Within r2SCAN (our DFT code, on VASP's structure, k points: 4, spin orbit: False), the arsenic dopant replacing silicon at site 4 of atomic plane 2 (coordinated by 4 Si) at the interface between silicon and amorphous Pt0.50Si0.50, sample 2 is found to have a segregation energy from the bulk of -0.92 eV and a shift of the electron barrier of -0.329 eV.
O* on the Ir(111)-supported Rh monolayer was studied in r2SCAN (our DFT code, free layers: 2, k points: 12, layers: 4), where its O adsorption energy from 1/2 to 1 ML equals -1.03 eV.